r2SCAN predicts that lead substituting for platinum (PbPt) in monoclinic Pd2 Pt1 Ru3 Si3 in Pm (site fraction 1/4) has an electronic DOS in a window of about ±0.4 eV centered on the Fermi energy of 0.646 states/eV per atom.

PBEsol gives Sb substituting for S (next to 2 Ba, 3 K and 1 Th) in K2BaThS4 in P2/m (1 in 16) a substitution energy E_sub of 3.73 eV.

r2SCAN predicts that In substituting for Si in CoAl6Si2 in P31m (1 in 12) has an electronic DOS in a window of about ±0.4 eV centered on the Fermi energy of 0.240 states/eV per atom.

HSE06 predicts that Ti3SnO8 in P2 has a mixing enthalpy with respect to Pbcn TiO2 and Pbcn SnO2 of 13.11 meV/atom.

PBEsol gives cadmium substituting for aluminum (CdAl) (next to 5 Al, 4 Co and 1 Sc) in orthorhombic Al8 Co4 Sc1 in Immm (site fraction 1/16) (remark: doubtful: it relaxed to a cell whose proportions differ from the given one's by over 8%) a substitution energy E_sub of 1.16 eV.

PET-OMat-S (machine-learned potential) predicts that niobium substituting for tantalum (NbTa) (site 2 of 4) in trigonal C2 N3 Ta4 W1 in P3m1 (site fraction 1/16) has a substitution energy E_sub of 0.14 eV.

r2SCAN predicts that tetragonal Ca1 La1 S2 in P4/mmm has an a of 4.102 angstrom, a c-axis lattice parameter of 5.822 angstrom, a density of 4.120 g cm⁻³, an avg. NN distance rNN of 2.901 angstrom and a smallest interatomic separation of 2.901 angstrom.

r2SCAN gives chlorine substituting for oxygen (ClO) in spinel Ni2GeO4 (site fraction 1/32) an a of 8.280 angstrom, a ⟨dNN⟩ at the dopant site of 2.283 angstrom and a lattice volume change on a per-atom basis of 2.119 %.

PET-OMat-S (machine-learned potential) gives YbNi4As2 in P42/mnm a mean atomic volume of 13.9 Å³ per atom.

r2SCAN+SOC predicts that titanium substituting for hafnium (TiHf) (site 2 of 2) in trigonal C6 Hf3 Nb1 Ta2 in P-3m1 (site fraction 1/9) (remark: doubtful: it includes the strain energy of another functional's geometry) has a substitution energy E_sub of 0.30 eV.

PBEsol gives tetragonal Ag1 Ti2 in I4/mmm an electronic DOS in a window of about ±0.2 eV centered on the Fermi energy of 0.723 states/eV per atom and a mean Fermi velocity ⟨vF⟩ of 3.320 10⁵ m/s.

r2SCAN gives Hf substituting for Bi in MnBiSe2I in C2/m (1 in 6) (remark: not the ground state) an a of 13.45 angstrom, a cell parameter along the b axis of 4.115 angstrom, a c-axis lattice parameter of 10.23 angstrom, an average of the 5 shortest interatomic distances from the doping site of 2.679 angstrom and a lattice volume change on a per-atom basis of -0.226 %.